Calculated properties

compound  symmetry  system  theory  remark  result
monoclinic Nb$_{2}$Mo$_{4}$IrAl  Pm  -  r2SCAN+SOC  -  average DOS within approximately ±0.4 eV of the Fermi level 0.924 states/eV per atom
CaPtAs  Pmc21  (110) surface, 11.7 Å film  HSE06  -  calculated smallest direct gap 0.614 eV
orthorhombic Ge$_{2}$Si  C222$_{1}$  neutral Ge$_{Si}$ center, 24-atom host supercell  r2SCAN  -  mean radial displacement of the defect's first coordination shell (positive outward) 0.040 angstrom; displacement d$_{max}$ of the most displaced host atom 0.075 angstrom
orthorhombic FeCo$_{5}$  Cmmm  (010) slab, film thickness 21.0 Å  PBEsol  -  work function Φ 4.73 eV
orthorhombic Al$_{2}$PAs  Pca2$_{1}$  neutral V$_{P}$ center, vs. pure elements, 32 atoms/cell  LDA  doubtful: it includes the strain energy of another functional's geometry  formation energy E$_{f}$ 3.11 eV
hexagonal gallium telluride  P6$_{3}$/mmc  Ca$_{Ga}$ center, 1 of 16 replaced  r2SCAN+rVV10  -  mean dopant-site bond length (CN = 4) 2.972 angstrom; relative change in volume per atom 0.832 %
hexagonal VW$_{2}$CN$_{2}$  P$\bar{6}$m2  neutral v$_{V}$ center, 24-atom host supercell  PBEsol+DMFT  -  largest paramagnetic-state d-shell local moment at long times 0.611 Bohr magnetons; instantaneous d-shell moment (maximum over sites) 1.786 Bohr magnetons
rhombohedral RbCl$_{3}$  R$\bar{3}$m  Br$_{Cl}$ center (4-fold site), 1 of 24 replaced  r2SCAN  -  unit cell dimension a 5.404 angstrom; lattice constant c 21.05 angstrom; ⟨d$_{NN}$⟩ at the dopant site 2.374 angstrom; relative change in volume per atom 0.939 %
monoclinic Co$_{4}$PdNi$_{2}$  Cm  -  EAM (force field)  -  cell volume per atom 11.7 Å³/atom
SrCuAs  P-6m2  (11-20) surface, 6.2 Å film  r2SCAN  -  ionisation energy 3.48 eV
tetragonal WMo  P4/nmm  (100) slab, film thickness 11.1 Å  r2SCAN+SOC  -  calculated band gap 0.00 eV
hexagonal ZrRhGa  P$\bar{6}$2m  -  vdW-DF2  -  average DOS within approximately ±0.2 eV of the Fermi level 0.609 states/eV per atom
orthorhombic Pd$_{3}$Se  Cmcm  -  r2SCAN  -  cell volume per atom 16.7 Å³/atom
hexagonal PdCu$_{2}$Sn$_{2}$  P$\bar{6}$m2  (11$\bar{2}$0) slab, film thickness 4.4 Å  SOGGA  -  average DOS within approximately ±0.2 eV of the Fermi level 0.408 states/eV per atom
Pb2SeTe  R3m  -  PBEsol  -  cell volume per atom 31.4 Å³/atom
CaVO$_{3}$  -  (100)-cut slab, thickness ~8 Å, Se replacing the outermost O atoms  HSE06  doubtful  ionisation energy 5.69 eV
tetragonal MgYAu$_{2}$  P4/mmm  -  OFR2  -  cell volume per atom 19.9 Å³/atom
hexagonal TaNb$_{2}$VN$_{4}$  P$\bar{6}$m2  neutral v$_{V}$ center, vs. pure elements, 32 atoms/cell  PBEsol  -  formation energy E$_{f}$ 4.33 eV
Ta3In2Se6  C2  neutral Ta-on-Se antisite, 33-atom cell, from the pure elements  PET-OMat-S (machine-learned potential)  -  formation energy E$_{f}$ 4.13 eV
trigonal Ti$_{10}$Si$_{7}$  P$\bar{3}$1m  neutral O$_{i}$ center, 34-atom host supercell  r2SCAN  -  displacement d$_{max}$ of the most displaced host atom 0.272 angstrom
perovskite bismuth indate  Pna2$_{1}$  (100) slab, film thickness 6.0 Å  r2SCAN  -  calculated band gap 3.00 eV
orthorhombic CsBeBr$_{3}$  Cmc2$_{1}$  (010) slab, film thickness 7.1 Å  N12-SX  -  ionisation energy 6.98 eV
orthorhombic Nb$_{2}$AsP  Imm2  -  PBEsol  -  cell volume per atom 16.3 Å³/atom
monoclinic TaNbS$_{4}$  C2/m  -  LDA  doubtful: it includes the strain energy of another functional's geometry  energy of mixing ΔE$_{mix}$ (reference states: TaS$_{2}$ and NbS$_{2}$, both in space group P63/mmc) -0.334 meV atom⁻¹